Simulation summary

We ran r2SCAN+U on Fe<sub>2</sub>PdF<sub>6</sub> [P4<sub>2</sub>/mnm, tetragonal] and found that its ρ is 4.78 g/cm^3 and its energy relative to the most stable decomposition products is 185 meV per atom.

We ran r2SCAN+U on HfTi<sub>5</sub>O<sub>6</sub> [P-6, hexagonal] and found that its ρ is 6.52 g/cm^3, its energy relative to the most stable decomposition products is 81 meV per atom and its N(E<sub>F</sub>) is 0.07 per eV per atom.

We ran r2SCAN+rVV10 on Co<sub>9</sub>S<sub>8</sub> [Fm-3m, cubic] and found that its ρ is 5.76 g/cm^3, its atomisation energy per atom is 4.54 eV/atom and its N(E<sub>F</sub>) is 0.313 per eV per atom. Measurements on it find a density of 5.22 g/cm³ (cobalt pentlandite, from X-ray cell, natural mineral) and a cohesive energy of 4.23 eV per atom.

We ran DFT (PBEsol) on LuScVMoC<sub>4</sub> [P-6m2, hexagonal] and found that its ρ is 7.82 g/cm^3, its energy relative to the most stable decomposition products is 29 meV per atom and its N(E<sub>F</sub>) is 0.42 per eV per atom.

We ran r2SCAN+U on Bi<sub>2</sub>MnTiO<sub>6</sub> [Pm, monoclinic] and found that its ρ is 7.03 g/cm^3 and its energy relative to the most stable decomposition products is 34 meV per atom.

We ran r2SCAN+rVV10 on Tl5VO5 [P1] (no spin) and found that its ρ is 8.60 g/cm^3 and its atomisation energy per atom is 4.21 eV/atom.

We ran r2SCAN+rVV10 on CuCrS<sub>2</sub> [P6<sub>3</sub>mc, hexagonal] and found that its ρ is 4.62 g/cm^3, its energy relative to the most stable decomposition products is 39 meV per atom and its atomisation energy per atom is 4.26 eV/atom.

We ran r2SCAN+rVV10 on K<sub>2</sub>NaSbSeS<sub>3</sub> [Pnma, orthorhombic] and found that its ρ is 2.86 g/cm^3, its energy relative to the most stable decomposition products is 42 meV per atom and its atomisation energy per atom is 3.20 eV/atom.

When Ca<sub>5</sub>Zn<sub>4</sub>V<sub>6</sub>O<sub>24</sub> [I4<sub>1</sub>22, tetragonal] is calculated with r2SCAN+U, the ρ is 4.00 g/cm^3 and the energy relative to the most stable decomposition products is -8 meV per atom.

We ran rev-vdW-DF2 on Sb<sub>2</sub>PTeI [R3m, rhombohedral] and found that its ρ is 5.83 g/cm^3.

We ran r2SCAN meta-GGA on Ba<sub>2</sub>ZnN<sub>2</sub> [I4/mmm, tetragonal] and found that its ρ is 5.43 g/cm^3, its energy relative to the most stable decomposition products is -55 meV per atom and its atomisation energy per atom is 3.64 eV/atom.

We ran r2SCAN meta-GGA on LiBaAlTe3 [Cmcm] and found that its ρ is 4.81 g/cm^3, its energy relative to the most stable decomposition products is 67 meV per atom and its atomisation energy per atom is 3.55 eV/atom.

When Rb<sub>2</sub>MgGeTe<sub>4</sub> [C2/c, monoclinic] is calculated with r2SCAN+rVV10, the ρ is 4.19 g/cm^3, the energy relative to the most stable decomposition products is 36 meV per atom and the atomisation energy per atom is 3.02 eV/atom.

We ran r2SCAN meta-GGA on Ir<sub>4</sub>Cu [R-3m, rhombohedral] and found that its ρ is 20.08 g/cm^3, its energy relative to the most stable decomposition products is 32 meV per atom, its atomisation energy per atom is 6.42 eV/atom and its N(E<sub>F</sub>) is 0.84 per eV per atom.

We ran r2SCAN meta-GGA on Na8Li(CN2)3(N3)3 [P4/mmm] and found that its ρ is 2.05 g/cm^3, its energy relative to the most stable decomposition products is 35 meV per atom and its atomisation energy per atom is 4.25 eV/atom.

We ran r2SCAN+rVV10 on InGa<sub>3</sub>S<sub>4</sub> [Cmce, orthorhombic] and found that its ρ is 4.12 g/cm^3, its energy relative to the most stable decomposition products is 20 meV per atom and its atomisation energy per atom is 3.74 eV/atom.